First-principles data

compound & symmetry & method & volume [Å³ per atom] \\
\hline
C$_6$FI$_2$N$_3$O$_6$ & C2 & PET-OMat-S+D3(BJ) (machine-learned potential) & 15 \\